Computed values

Crystal & Symmetry & System & Functional & Remark & Result \\
\hline
Sc4PdAg3 & P4/mmm & - & HSE06 hybrid DFT & - & computed band gap 0.0 eV \\
intermetallic PdIn2 & I4/mcm & neutral In vacancy (V(In)), 24-site supercell, μ_In at the In-rich limit & r2SCAN+SOC & doubtful: it includes the strain energy of another functional's geometry & energy of formation 1.1 eV \\
Fe2Si (diiron silicide) & P-3m1 & (11-20) surface, 3.9 Å thick layer & HSE06 hybrid DFT & doubtful: it includes the strain energy of another functional's geometry & surface formation energy 1.1 J m⁻² \\
rubidium lithium yttrium chloride RbLi2YCl6 & R-3 & (11-20) surface, 9.7 Å thick layer & HISS & - & ionization energy 8.7 eV \\
CoPtZn2 & Fm-3m & (110) surface, 4.2 Å film & r2SCAN meta-GGA & - & density of states N(E) averaged over approximately E_F ± 0.2 eV 0.442 states/eV per atom; spin polarization around the Fermi energy -4.44 %; max. atomic spin moment m_s 1.911 μ_B \\
Au2AsPO8 & P-4 & - & DD-RSH-CAM & - & computed band gap 4.7 eV \\
intermetallic TaRhCu2 & I-4m2 & - & r2SCAN meta-GGA & - & unit-cell parameter a 3.761 Å; unit-cell edge length c 7.663 Å \\
hafnium tantalum tungsten carbide Hf3Ta3W2C8 & P2/m & - & MACE-MPA-0 (machine-learned potential) & - & transverse acoustic velocity v_T in polycrystalline form 3.825 km/s; Debye temperature from elastic wave velocities 561.4 K \\